When Zn2NiSeO6 (#146) is calculated with r2SCAN+U, the total magnetic moment per atom is 0.0 μ_B/atom.
When Na5AlO4 (#61) is calculated with r2SCAN0 (remark: without LO-TO splitting), the highest optical phonon frequency at Γ is 805 cm-1.